Simulation summary

Co2AlSi in P4/mmm, (110) surface, 15.2 Å film by HSE → computed band gap 0.00 eV
Hf₂Co₃Ge in P6₃/mmc, (101̄0)-oriented surface, 8.6 Å film by r²SCAN → work function 4.07 eV
Nb₂CoPtGe₂ in Pmc2₁ by vdW-DF3-opt1 → density of states within about 0.4 eV of the Fermi level 0.614 states/eV per atom
LaTaN₂O in Fmm2, S replacing N (4-fold site), 1 in 12 by r²SCAN → lattice constant a 8.015 Å, lattice constant b 8.152 Å, lattice constant c 8.390 Å, mean distance from the doped site to its 2 nearest neighbours 2.390 Å, change in volume per atom 3.597 %
Ag₃CuAl₂ in P3m1, Si replacing Al (site 2 of 2), 1 in 8 by DFT-LDA → density of states within about 0.4 eV of the Fermi level 0.316 states/eV per atom
CsVMo₂O₈, thin film exposing the (101̄0) face, about 15 Å thick, with Cr for the outermost Mo by GGA-PBEsol → mean distance to the nearest neighbour 1.827 Å, height between the outermost atoms 12.53 Å, distance from a replaced site to the nearest atom of the rest of the film 1.593 Å
zinc metasilicate in Pnma, neutral O vacancy (4-fold site), 40-atom cell, from the pure elements by HSE (remark: doubtful: it includes the strain energy of another functional's geometry) → formation energy 5.78 eV
TaSeS in Cm by PET-MAD-S 1.6 (machine-learned potential) (remark: doubtful: it includes the strain energy of another functional's geometry) → formation energy -1.05 eV/atom
TiMo3S7Te in P3m1 by DFT-LDA (remark: doubtful: the smearing may have much effect on the result) → largest spin moment on one atom 0.002 μB
Cd₂SnGeP₂As₂ in C2 by DFT-LDA (remark: doubtful: it includes the strain energy of another functional's geometry) → energy of mixing from CdSnPAs and CdGePAs in the I212121 structure 3.362 meV/atom
AcZnPO in P4/nmm by mBEEF (remark: doubtful: it includes the strain energy of another functional's geometry) → formation energy -2.02 eV/atom
CsNa₂F₃ in Immm, (0 1 0)-oriented surface, 11.4 Å film by SOGGA → electron affinity 1.02 eV